First-principles data

At the r²SCAN+rVV10 level, a C atom (in a molecule with no bond to the surface; bonded to 4 C; one of 2 alike) of intact adsorbed 2,2,6,6-tetramethyl-3,5-heptanedione (enol) on α-cristobalite SiO$_2$(101) surface with 2.4 OSi(CH3)3 and 2.4 OH groups per nm² (at a coverage of 0.61/nm²) (remark: one of several forms of this termination) shows a shortest C-C bond distance of 1.52 angstrom, a C-C bond length (max) of 1.54 angstrom and a height z (z = 0 at the top heavy atom of the adsorbate-free surface) of 0.4 angstrom.
According to r²SCAN+rVV10, a surface C atom (bonded to 3 C, and to Si of the adsorbate; 0.2 Å above the adsorbate-free surface's top heavy atom) beside reacted SiCl4 (split into Cl3Si (on C) and Cl (on C)) on bare diamond(100), with symmetric dimers (2×1) (coverage 0.99 per nm²) (remark: other products may be lower) has a shortest C-C bond distance of 1.56 angstrom, a C-C bond length (max) of 1.66 angstrom and a d(C–Si_ads) of 1.95 angstrom.